compound, symmetry, system, theory, remark, defect formation enthalpy with the Fermi energy at midgap [eV]
Cs2Ac2ZrSe6, No. 12, "point defect V_Se, 8j site at (0.21, 0.15, 0.69), most favorable growth conditions for the defect", r²SCAN+rVV10 with HSE06 band edges, further charges may be stable, 1.27
double perovskite Ba2MgWO6, -, "point defect Al_Mg, Δμ at the growth limit of lowest defect ΔHf", r²SCAN with HSE06 band edges, further charges may be stable, -0.71
SrAl2Se4, No. 66, "point defect Fe_Al, Δμ at the growth limit of lowest defect ΔHf", r²SCAN+rVV10 with HSE06 band edges, -, 0.33
ScInS2, No. 166, "point defect V_In, Δμ at the growth limit of lowest defect ΔHf", r²SCAN with HSE06 band edges, -, -0.33
CdGa4P4S, R3m, "Mg on Ga's site, site 3a at 0 0 0.59, in the growth that favours it most", r²SCAN with HSE06 band edges, -, 0.47
Ge2As2Te5, No. 164, "point defect V_Te, Wyckoff 2d, x = 1/3, y = 2/3, z = 0.41, chemical potentials most favourable to this defect", r²SCAN+rVV10 with HSE06 band edges, further charges may be stable, 0.93
Ca2LaNbO6, No. 7, "point defect Ce_Ca, 2a site, fractional coordinates 0.23, 0.25, 0.75, growth limit where the defect forms most readily", r²SCAN with HSE06 band edges, further charges may be stable, -1.64
Al4C2SeS, I-4, "N on S's site, in the growth that favours it most", r²SCAN with HSE06 band edges, further charges may be stable, 2.69
orthorhombic PdS2, -, "point defect V_Pd, Δμ at the growth limit of lowest defect ΔHf", r²SCAN+rVV10 with HSE06 band edges, further charges may be stable, 0.87
ZrTiO4, No. 13, "point defect O_i, Δμ at the growth limit of lowest defect ΔHf", r²SCAN with HSE06 band edges, further charges may be stable, 2.87
Pb3ZrTi2O9, No. 25, "point defect F_O, Wyckoff position 1d (0.5, 0.5, 0.11), growth conditions most favorable for the defect", r²SCAN with HSE06 band edges, further charges may be stable, -0.31
ScGeSbO6, No. 102, "point defect Tb_Sc, Δμ at the growth limit of lowest defect ΔHf", r²SCAN with HSE06 band edges, -, 1.34